Relaxed structures from a DFT study of Pt on Si's site in SiC (F-43m)

They can include metastable forms and reference structures, such as a clean host or a free molecule. Learned potentials proposed many of the starting structures, and made any amorphous part.

A periodic cell (C128PtSi127, net moment 2 μB), relaxed in HSE06:
256
Lattice="-8.6976 8.6976 8.6976 8.6976 -8.6976 8.6976 8.6976 8.6976 -8.6976" pbc="T T T"
C 7.559 7.498 -7.497
Si 8.713 6.484 -6.484
Si 6.523 8.702 -6.497
C 7.61 5.408 -5.408
C 11.956 5.434 -5.434
C 5.428 7.606 -5.422
C 9.784 7.603 -5.418
Si 4.348 4.349 -4.348
Si 8.698 4.332 -4.332
Si 6.524 6.517 -4.342
Si 10.874 6.518 -4.338
Si 4.345 8.698 -4.342
C 7.608 3.25 -3.25
C 11.959 3.261 -3.261
C 5.433 5.433 -3.257
C 9.785 5.43 -3.254
C 3.259 7.611 -3.259
C 7.609 7.608 -3.257
C 5.433 9.785 -3.257
Si 4.34 2.174 -2.173
Si 8.697 2.168 -2.167
Si 13.048 2.176 -2.175
Si 6.52 4.344 -2.171
Si 10.873 4.346 -2.17
Si 4.348 6.525 -2.173
Si 8.696 6.52 -2.171
Si 2.172 8.698 -2.174
Si 6.522 8.698 -2.172
Si 4.347 10.871 -2.172
C 3.243 1.086 -1.086
C 7.606 1.084 -1.084
C 11.967 1.086 -1.085
C 5.43 3.259 -1.086
C 9.786 3.257 -1.084
C 3.262 5.441 -1.087
C 7.609 5.433 -1.085
C 5.436 7.611 -1.086
C 9.782 7.61 -1.086
C 3.259 9.784 -1.086
C 5.436 11.957 -1.086
C 3.267 14.12 -1.091
Pt -0.001 0 0
Si 4.334 0 0
Si 8.696 0 0
Si 13.059 0 0
Si 2.172 2.2 -0.004
Si 6.517 2.171 0
Si 10.876 2.171 0.001
Si 8.696 4.345 0
Si -0.001 4.357 0
Si 4.35 4.355 0
Si 2.173 6.525 0
Si 6.523 6.524 0
Si 10.87 6.524 0.001
Si -0.001 8.698 0
Si 4.348 8.698 0
Si 2.173 10.87 0.001
Si -0.001 13.038 0
Si 4.35 13.04 0.001
Si 2.172 15.195 0.005
C 3.243 -1.087 1.087
C 7.606 -1.084 1.085
C 11.967 -1.086 1.086
C 5.426 1.086 1.086
C 9.786 1.084 1.085
C 14.15 1.087 1.087
C -1.089 3.279 1.095
C 3.267 3.275 1.092
C 7.607 3.257 1.085
C 11.963 3.259 1.087
C 1.086 5.44 1.09
C 5.436 5.438 1.087
C 9.784 5.433 1.086
C -1.087 7.611 1.088
C 3.259 7.611 1.087
C 7.61 7.61 1.087
C 1.085 9.784 1.088
C 5.436 9.784 1.087
C -1.089 11.955 1.09
C 3.262 11.955 1.088
C 1.087 14.116 1.095
C 1.137 1.199 1.2
Si 4.34 -2.174 2.174
Si 8.697 -2.168 2.168
Si 13.048 -2.176 2.176
Si 2.172 -0.005 2.201
Si 6.517 0 2.172
Si 10.876 0 2.172
Si -0.018 2.214 2.214
Si 4.345 2.176 2.176
Si 8.696 2.168 2.168
Si 13.053 2.174 2.174
Si 6.52 4.346 2.171
Si 10.873 4.344 2.172
Si -2.179 4.359 2.18
Si 2.171 4.356 2.181
Si -0.001 6.526 2.178
Si 4.347 6.524 2.173
Si 8.697 6.52 2.172
Si -2.174 8.698 2.174
Si 2.172 8.697 2.174
Si 6.522 8.697 2.173
Si -0.001 10.869 2.178
Si 4.348 10.87 2.174
Si -2.174 13.04 2.181
Si 2.176 13.036 2.18
C 7.608 -3.251 3.251
C 11.959 -3.261 3.262
C 5.43 -1.086 3.26
C 9.786 -1.085 3.258
C -1.089 1.095 3.279
C 3.267 1.091 3.275
C 7.607 1.085 3.258
C 11.963 1.086 3.26
C -3.261 3.264 3.264
C 1.086 3.29 3.29
C 5.434 3.261 3.262
C 9.785 3.25 3.251
C -1.09 5.443 3.268
C 3.262 5.44 3.265
C 7.608 5.43 3.255
C 11.96 5.433 3.258
C 1.087 7.612 3.265
C 5.434 7.61 3.258
C 9.784 7.608 3.258
C -1.089 9.784 3.265
C 3.259 9.784 3.26
C -3.264 11.955 3.265
C 1.087 11.952 3.268
Si 4.348 -4.349 4.349
Si 8.698 -4.332 4.333
Si 6.52 -2.171 4.345
Si 10.873 -2.171 4.346
Si 8.696 0 4.345
Si 6.52 2.171 4.346
Si 10.873 2.171 4.345
Si -4.35 4.349 4.349
Si 4.347 4.349 4.349
Si 8.695 4.332 4.333
Si 6.519 6.518 4.339
Si 10.869 6.517 4.342
Si 4.345 8.697 4.343
Si -0.001 0 4.357
Si 4.35 0 4.355
Si -2.179 2.179 4.36
Si 2.171 2.181 4.356
Si -0.003 4.366 4.366
Si -2.178 6.527 4.352
Si 2.175 6.526 4.354
Si -0.001 8.698 4.353
Si -2.177 10.869 4.354
Si 2.175 10.868 4.352
C 7.61 -5.408 5.409
C 11.956 -5.434 5.434
C 5.433 -3.257 5.434
C 9.785 -3.255 5.431
C 3.262 -1.088 5.441
C 7.609 -1.086 5.433
C 1.086 1.089 5.44
C 5.436 1.086 5.439
C 9.784 1.086 5.433
C -1.09 3.267 5.443
C 3.262 3.264 5.441
C 7.608 3.255 5.431
C 11.96 3.257 5.434
C -3.264 5.436 5.437
C 1.087 5.447 5.448
C 5.437 5.434 5.434
C 9.783 5.408 5.409
C -1.091 7.613 5.441
C 3.266 7.611 5.439
C 7.608 7.603 5.419
C -3.268 9.784 5.439
C 1.089 9.782 5.441
C 5.428 9.789 5.423
Si 8.713 -6.484 6.484
Si 6.524 -4.342 6.517
Si 10.874 -4.338 6.519
Si 4.348 -2.173 6.525
Si 8.696 -2.172 6.521
Si 2.173 0 6.526
Si 6.523 0 6.524
Si -0.001 2.177 6.526
Si 4.347 2.173 6.525
Si 8.697 2.172 6.521
Si 6.519 4.338 6.519
Si 10.869 4.342 6.517
Si -2.178 4.352 6.527
Si 2.175 4.353 6.527
Si -4.352 6.522 6.522
Si -0.002 6.53 6.53
Si 4.355 6.524 6.524
Si 8.68 6.484 6.484
Si -2.181 8.698 6.527
Si 2.178 8.697 6.527
Si 6.523 8.693 6.498
C 7.558 -7.498 7.499
C 9.835 7.498 7.499
C 5.428 -5.423 7.607
C 9.784 -5.419 7.603
C 3.259 -3.259 7.612
C 7.609 -3.258 7.609
C 5.436 -1.086 7.611
C 9.782 -1.086 7.61
C -1.087 1.088 7.612
C 3.259 1.087 7.612
C 7.61 1.086 7.61
C 1.087 3.265 7.612
C 5.434 3.257 7.611
C 9.784 3.258 7.609
C -1.091 5.44 7.613
C 3.266 5.438 7.612
C 7.608 5.419 7.604
C -3.271 7.612 7.612
C 1.089 7.613 7.614
C 5.452 7.611 7.612
Si 6.523 -6.498 8.702
Si 4.345 -4.343 8.699
Si 6.522 -2.172 8.698
Si -0.001 0 8.698
Si 4.348 0 8.698
Si -2.174 2.174 8.698
Si 2.172 2.174 8.698
Si 6.522 2.172 8.698
Si 4.345 4.343 8.698
Si -0.001 4.353 8.698
Si -2.181 6.526 8.698
Si 2.178 6.526 8.698
Si 6.523 6.497 8.694
C 5.433 -3.257 9.786
C 3.259 -1.087 9.784
C 1.085 1.088 9.785
C 5.436 1.086 9.785
C -1.089 3.265 9.784
C 3.259 3.259 9.784
C -3.268 5.438 9.784
C 1.089 5.44 9.783
C 5.428 5.423 9.79
Si 4.347 -2.173 10.872
Si 2.173 0 10.871
Si -0.001 2.177 10.87
Si 4.348 2.173 10.871
Si -2.177 4.353 10.869
Si 2.175 4.352 10.869
C 5.436 -1.086 11.957
C -1.089 1.089 11.956
C 3.262 1.088 11.955
C -3.264 3.264 11.955
C 1.087 3.267 11.953
Si -0.001 0 13.039
Si 4.35 0 13.041
Si -2.174 2.181 13.04
Si 2.176 2.179 13.036
C 3.267 -1.091 14.121
C 1.087 1.095 14.117
Si 2.172 0.004 15.196

A periodic cell (C128PtSi127, charge -1, net moment 1 μB), relaxed in r2SCAN:
256
Lattice="-8.7133 8.7133 8.7133 8.7133 -8.7133 8.7133 8.7133 8.7133 -8.7133" pbc="T T T"
Si 6.536 8.714 -6.535
C 5.445 7.625 -5.447
C 9.781 7.603 -5.445
Si 4.355 4.356 -4.355
Si 8.711 4.356 -4.357
Si 6.533 6.534 -4.357
Si 10.888 6.534 -4.354
Si 8.712 8.711 -4.354
C 3.266 3.268 -3.267
C 11.981 3.268 -3.268
C 5.445 5.447 -3.27
C 9.8 5.442 -3.266
C 7.62 7.622 -3.266
C 5.445 9.803 -3.268
Si 4.356 2.178 -2.174
Si 13.069 2.178 -2.178
Si 6.533 4.356 -2.178
Si 10.891 4.356 -2.177
Si 4.355 6.543 -2.186
Si 8.711 6.534 -2.177
Si 6.533 8.713 -2.177
Si 4.356 10.892 -2.179
Si 2.178 13.07 -2.177
C 11.98 1.09 -1.089
C 16.335 1.089 -1.091
C 5.447 3.27 -1.094
C 9.804 3.268 -1.091
C 7.623 5.446 -1.089
C 11.981 5.439 -1.082
C 3.266 5.465 -1.109
C 5.445 7.626 -1.091
C 9.8 7.622 -1.086
C 3.268 9.802 -1.089
C 7.616 9.803 -1.082
C 1.095 11.98 -1.083
C 3.266 14.157 -1.091
Si -0.001 0.001 0.001
Si 13.069 0.003 0.003
Si 2.167 2.18 -0.01
Si 6.547 2.178 -0.013
Si 10.888 2.178 0
Si 4.354 4.367 -0.01
Si 8.713 4.356 0.001
Si 13.069 4.353 0.003
Si 2.175 6.535 -0.003
Si 6.533 6.535 0.001
Si 10.891 6.534 0.001
Si 4.355 8.711 0
Si 8.711 8.713 0.001
Si 2.181 10.892 0.003
Si 6.531 10.892 0.003
Si 0 13.07 0.001
C 5.557 0.977 0.972
C 3.159 3.376 0.981
C 11.98 -1.088 1.09
C 1.083 1.087 1.087
C 9.801 1.089 1.088
C 14.159 1.091 1.091
C -1.089 3.268 1.089
C 7.629 3.27 1.087
C 11.979 3.266 1.091
C 9.804 5.447 1.089
C 1.069 5.465 1.088
C 5.447 5.451 1.087
C 3.266 7.623 1.089
C 7.625 7.626 1.089
C 1.089 9.802 1.09
C 5.443 9.802 1.091
C 3.268 11.981 1.091
C 1.087 14.157 1.089
Si 4.356 -2.174 2.178
Si 13.069 -2.178 2.178
Si 2.165 -0.013 2.179
Si 6.544 -0.01 2.177
Si 10.888 0.001 2.178
Si 0.004 2.178 2.178
Pt 4.371 2.164 2.193
Si 8.708 2.178 2.178
Si 13.069 2.178 2.178
Si -2.177 4.356 2.178
Si 2.167 4.367 2.177
Si 6.547 4.37 2.179
Si 10.888 4.356 2.179
Si -0.008 6.543 2.177
Si 4.356 6.53 2.178
Si 8.721 6.543 2.179
Si 2.178 8.711 2.178
Si 6.534 8.711 2.179
Si -0.001 10.892 2.178
Si 4.356 10.892 2.178
Si 2.178 13.072 2.179
Si -0.009 15.24 2.179
C 3.266 -3.267 3.268
C 11.981 -3.268 3.268
C 5.446 -1.094 3.269
C 9.803 -1.091 3.268
C -1.089 1.089 3.268
C 7.628 1.088 3.269
C 11.979 1.091 3.266
C 1.083 3.27 3.27
C 9.801 3.268 3.268
C 14.159 3.266 3.266
C -1.092 5.447 3.267
C 11.98 5.445 3.266
C 3.264 5.451 3.27
C 7.644 5.467 3.269
C -3.269 7.625 3.268
C 1.087 7.626 3.267
C 5.446 7.624 3.268
C -1.091 9.803 3.268
C 3.268 9.802 3.266
C 7.623 9.802 3.266
C 1.089 11.981 3.266
C 5.443 11.981 3.266
C -1.097 14.152 3.267
C 3.15 0.977 3.38
C 5.557 3.384 3.38
Si 4.356 -4.354 4.356
Si 8.711 -4.357 4.356
Si 6.533 -2.178 4.355
Si 10.891 -2.177 4.356
Si 4.354 -0.01 4.367
Si 8.712 0.001 4.355
Si 13.069 0.003 4.353
Si -2.177 2.178 4.356
Si 2.165 2.177 4.369
Si 6.544 2.18 4.367
Si 10.888 2.179 4.356
Si -0.001 4.356 4.355
Si 4.357 4.37 4.369
Si 8.713 4.359 4.359
Si 13.069 4.353 4.353
Si -2.179 6.534 4.356
Si 2.178 6.535 4.355
Si 6.537 6.536 4.359
Si -4.357 8.714 4.359
Si 0.001 8.713 4.356
Si 4.356 8.711 4.356
Si -2.18 10.891 4.359
Si 2.181 10.892 4.353
Si 6.531 10.892 4.353
C 5.445 -3.269 5.447
C 9.8 -3.266 5.442
C 7.623 -1.089 5.445
C 11.981 -1.083 5.439
C 9.803 1.089 5.447
C -1.092 3.268 5.447
C 11.98 3.266 5.445
C -3.269 5.439 5.439
C 1.088 5.446 5.446
C 9.805 5.448 5.448
C -1.088 7.622 5.442
C 3.266 7.626 5.447
C 7.625 7.628 5.448
C -3.268 9.802 5.446
C 1.095 9.803 5.439
C 5.444 9.802 5.445
C -1.089 11.981 5.444
C 3.266 -1.109 5.466
C 1.067 1.088 5.467
C 5.446 1.088 5.451
C 3.264 3.27 5.451
C 7.644 3.269 5.466
C 5.446 5.467 5.467
Si 6.533 -4.357 6.534
Si 10.888 -4.354 6.535
Si 4.355 -2.186 6.543
Si 8.711 -2.177 6.533
Si 2.175 -0.003 6.535
Si 6.533 0.001 6.534
Si 10.891 0.001 6.534
Si -0.009 2.177 6.543
Si 4.356 2.178 6.53
Si 8.72 2.18 6.543
Si -2.179 4.356 6.533
Si 2.178 4.356 6.535
Si 6.537 4.359 6.535
Si -4.356 6.527 6.526
Si 0.001 6.534 6.533
Si 4.357 6.543 6.543
Si 8.714 6.536 6.536
Si -6.535 8.714 6.535
Si -2.176 8.711 6.534
Si 2.178 8.713 6.533
Si 6.534 8.714 6.536
Si 0.007 10.891 6.526
C 5.445 -5.447 7.625
C 9.782 -5.445 7.605
C 7.62 -3.266 7.622
C 5.445 -1.091 7.626
C 9.8 -1.086 7.622
C 3.266 1.089 7.623
C 7.625 1.089 7.626
C -3.269 3.268 7.625
C 1.087 3.268 7.626
C 5.445 3.268 7.623
C -1.088 5.442 7.622
C 3.266 5.447 7.626
C 7.625 5.448 7.627
C -7.625 7.624 7.624
C -3.267 7.603 7.603
C 1.092 7.622 7.622
C 5.444 7.631 7.631
C -5.449 9.8 7.619
C -1.069 9.801 7.603
Si 6.536 -6.535 8.714
Si 8.712 -4.354 8.711
Si 6.533 -2.177 8.713
Si 4.355 0.001 8.711
Si 8.711 0.001 8.713
Si 2.178 2.178 8.711
Si 6.534 2.179 8.711
Si -4.357 4.359 8.714
Si 0 4.356 8.713
Si 4.356 4.356 8.711
Si -6.535 6.535 8.714
Si -2.176 6.534 8.711
Si 2.178 6.534 8.713
Si 6.534 6.536 8.714
Si -4.357 8.7 8.7
Si 0 8.711 8.711
C 5.445 -3.268 9.803
C 3.268 -1.088 9.802
C 7.617 -1.083 9.803
C 1.089 1.09 9.802
C 5.443 1.091 9.802
C -1.091 3.268 9.803
C 3.268 3.266 9.802
C 7.623 3.266 9.802
C -3.268 5.446 9.802
C 1.095 5.439 9.803
C 5.444 5.445 9.802
C -5.449 7.619 9.8
C -1.07 7.604 9.801
C 7.621 7.623 9.802
Si 4.356 -2.178 10.891
Si 2.181 0.003 10.891
Si 6.531 0.003 10.891
Si -0.001 2.178 10.892
Si 4.356 2.178 10.891
Si -2.18 4.359 10.891
Si 2.181 4.353 10.891
Si 6.531 4.353 10.891
Si 0.007 6.527 10.89
C 1.095 -1.082 11.98
C 3.268 1.091 11.981
C 1.089 3.267 11.981
C 5.443 3.266 11.981
C -1.089 5.444 11.981
Si 2.178 -2.177 13.07
Si 0.001 0.001 13.07
Si 2.178 2.179 13.072
C 3.266 -1.091 14.157
C 1.087 1.089 14.157
C -1.097 3.267 14.152
Si -0.008 2.18 15.241

A periodic cell (C128PtSi127, charge -1, net moment 1 μB), relaxed in HSE06:
256
Lattice="-8.6976 8.6976 8.6976 8.6976 -8.6976 8.6976 8.6976 8.6976 -8.6976" pbc="T T T"
Si 6.524 8.698 -6.522
C 5.435 7.611 -5.437
C 9.763 7.59 -5.435
Si 4.347 4.348 -4.346
Si 8.695 4.348 -4.349
Si 6.521 6.522 -4.349
Si 10.869 6.523 -4.346
Si 8.696 8.695 -4.346
C 3.26 3.262 -3.26
C 7.611 3.262 -3.263
C 11.959 3.262 -3.262
C 5.435 5.438 -3.263
C 9.782 5.433 -3.259
C 7.606 7.609 -3.259
C 5.435 9.786 -3.262
Si 4.348 2.174 -2.169
Si 13.045 2.175 -2.174
Si 6.521 4.348 -2.174
Si 10.871 4.348 -2.173
Si 4.347 6.531 -2.181
Si 8.695 6.522 -2.173
Si 6.521 8.698 -2.173
Si 4.348 10.872 -2.174
Si 2.174 13.046 -2.173
C 11.958 1.088 -1.086
C 16.305 1.087 -1.088
C 5.437 3.264 -1.092
C 9.786 3.262 -1.088
C 14.133 3.261 -1.086
C 7.609 5.436 -1.087
C 11.959 5.429 -1.08
C 3.26 5.455 -1.106
C 5.435 7.613 -1.088
C 9.782 7.609 -1.084
C 3.261 9.785 -1.086
C 7.602 9.786 -1.08
C 1.093 11.958 -1.08
C 5.434 11.96 -1.086
C 3.26 14.132 -1.088
Si -0.001 0.001 0.001
Si 13.045 0.003 0.004
Si 2.163 2.176 -0.01
Si 6.535 2.174 -0.012
Si 10.869 2.174 0.001
Si 8.697 4.348 0.001
Si 13.045 4.346 0.004
Si 4.346 4.359 -0.01
Si 2.171 6.523 -0.002
Si 6.521 6.523 0.001
Si 10.871 6.522 0.001
Si 4.347 8.695 0.001
Si 8.695 8.698 0.001
Si 2.176 10.872 0.004
Si 6.519 10.872 0.004
Si 0 13.046 0.001
C 5.544 0.979 0.975
C 3.156 3.366 0.983
C 11.958 -1.086 1.089
C 16.305 -1.089 1.087
C 1.081 1.085 1.085
C 9.783 1.087 1.087
C 14.133 1.089 1.089
C -1.088 3.262 1.087
C 7.615 3.264 1.085
C 11.957 3.26 1.089
C 5.437 5.441 1.085
C 9.786 5.438 1.087
C 1.067 5.455 1.087
C 3.26 7.61 1.087
C 7.611 7.613 1.087
C 1.087 9.785 1.089
C 5.433 9.784 1.089
C 3.262 11.96 1.089
C 1.084 14.132 1.087
Si 4.348 -2.17 2.175
Si 13.045 -2.174 2.175
Si 2.16 -0.013 2.175
Si 6.532 -0.01 2.173
Si 10.868 0.001 2.175
Si 0.004 2.174 2.175
Pt 4.362 2.16 2.189
Si 8.692 2.175 2.175
Si 13.045 2.174 2.175
Si -2.173 4.348 2.175
Si 10.869 4.348 2.175
Si 2.163 4.359 2.173
Si 6.535 4.362 2.176
Si -0.009 6.531 2.174
Si 4.348 6.519 2.175
Si 8.705 6.532 2.176
Si 2.174 8.695 2.175
Si 6.521 8.695 2.175
Si -0.001 10.872 2.175
Si 4.348 10.872 2.175
Si 2.174 13.049 2.175
Si -0.009 15.213 2.176
C 3.26 -3.261 3.262
C 7.611 -3.263 3.262
C 11.959 -3.262 3.262
C 5.436 -1.092 3.264
C 9.786 -1.089 3.262
C -1.088 1.087 3.263
C 7.615 1.086 3.264
C 11.957 1.089 3.26
C 1.081 3.264 3.264
C 9.783 3.262 3.262
C 14.133 3.26 3.26
C -1.09 5.438 3.262
C 3.258 5.441 3.264
C 11.958 5.435 3.261
C 7.63 5.457 3.263
C -3.264 7.611 3.262
C 1.084 7.613 3.262
C 5.435 7.61 3.263
C -1.089 9.786 3.262
C 3.262 9.784 3.26
C 7.608 9.785 3.261
C 1.087 11.96 3.261
C 5.433 11.96 3.26
C -1.095 14.127 3.261
C 3.148 0.979 3.371
C 5.544 3.374 3.371
Si 4.347 -4.346 4.349
Si 8.695 -4.349 4.349
Si 6.521 -2.174 4.348
Si 10.871 -2.173 4.349
Si 8.696 0.001 4.348
Si 13.045 0.003 4.346
Si -2.173 2.174 4.349
Si 10.868 2.175 4.349
Si -0.001 4.348 4.348
Si 13.045 4.346 4.346
Si -2.176 6.522 4.349
Si 2.174 6.523 4.348
Si 0 8.698 4.349
Si 4.348 8.695 4.349
Si 2.177 10.872 4.346
Si 6.519 10.872 4.346
Si 4.346 -0.01 4.359
Si 2.16 2.174 4.362
Si 6.532 2.176 4.36
Si 4.348 4.362 4.362
Si 8.696 4.351 4.352
Si 6.524 6.524 4.352
Si -4.35 8.698 4.352
Si -2.176 10.872 4.352
C 5.435 -3.263 5.438
C 9.782 -3.26 5.434
C 7.609 -1.087 5.436
C 11.959 -1.081 5.43
C 5.436 1.086 5.442
C 9.786 1.087 5.438
C -1.091 3.262 5.438
C 3.258 3.264 5.442
C 11.958 3.261 5.436
C -3.264 5.429 5.429
C 1.086 5.436 5.437
C 9.787 5.438 5.438
C -1.087 7.609 5.433
C 3.26 7.613 5.438
C 7.611 7.614 5.438
C -3.262 9.784 5.437
C 1.093 9.786 5.429
C 5.434 9.785 5.436
C 3.26 -1.107 5.456
C 1.065 1.086 5.457
C 7.629 3.262 5.457
C 5.436 5.457 5.457
Si 6.521 -4.349 6.523
Si 10.869 -4.347 6.524
Si 4.347 -2.182 6.531
Si 8.695 -2.173 6.522
Si 2.171 -0.002 6.524
Si 6.521 0.001 6.523
Si 10.871 0.001 6.523
Si -0.01 2.173 6.532
Si 4.348 2.175 6.519
Si 8.704 2.176 6.532
Si -2.176 4.348 6.523
Si 2.174 4.348 6.524
Si 6.524 4.351 6.524
Si -4.349 6.515 6.515
Si 0 6.522 6.523
Si 4.349 6.532 6.532
Si 8.698 6.524 6.525
Si -6.524 8.699 6.524
Si -2.173 8.695 6.523
Si 2.174 8.698 6.523
Si 6.522 8.698 6.525
Si 0.007 10.871 6.515
C 9.764 -5.435 7.592
C 7.606 -3.26 7.609
C 5.435 -1.089 7.613
C 9.782 -1.084 7.609
C 3.26 1.087 7.61
C 7.611 1.087 7.613
C 1.084 3.262 7.613
C 5.435 3.262 7.61
C -1.087 5.433 7.609
C 3.26 5.438 7.613
C 7.611 5.438 7.614
C -7.612 7.61 7.611
C -3.262 7.59 7.59
C 1.089 7.609 7.609
C 5.434 7.618 7.618
C -5.44 9.783 7.606
C -1.068 9.784 7.59
Si 6.524 -6.523 8.699
Si 8.697 -4.347 8.696
Si 6.521 -2.173 8.698
Si 4.347 0.001 8.696
Si 8.695 0.001 8.698
Si 2.174 2.174 8.696
Si 6.521 2.175 8.696
Si 0 4.348 8.698
Si 4.348 4.348 8.696
Si -4.35 4.351 8.699
Si -6.524 6.523 8.699
Si -2.173 6.523 8.696
Si 2.174 6.522 8.698
Si 6.522 6.524 8.699
Si -4.349 8.685 8.685
Si -0.001 8.695 8.696
C 5.435 -3.262 9.786
C 3.261 -1.086 9.785
C 7.603 -1.081 9.786
C 1.087 1.088 9.785
C 5.433 1.089 9.785
C -1.089 3.262 9.786
C 3.262 3.26 9.785
C 7.608 3.261 9.785
C -3.262 5.437 9.785
C 1.093 5.429 9.786
C 5.434 5.435 9.785
C -5.44 7.605 9.783
C -1.068 7.591 9.785
Si 4.348 -2.174 10.872
Si 2.177 0.003 10.872
Si 6.519 0.003 10.873
Si -0.001 2.175 10.873
Si 4.348 2.174 10.872
Si 2.176 4.346 10.873
Si 6.519 4.346 10.872
Si -2.176 4.351 10.872
Si 0.007 6.515 10.871
C 1.093 -1.08 11.959
C 3.262 1.089 11.96
C 1.087 3.261 11.96
C 5.433 3.26 11.96
Si 2.174 -2.173 13.047
Si 0 0.001 13.047
Si 2.174 2.175 13.049
C 3.26 -1.089 14.132
C 1.084 1.087 14.132
C -1.095 3.261 14.128
Si -0.009 2.175 15.214
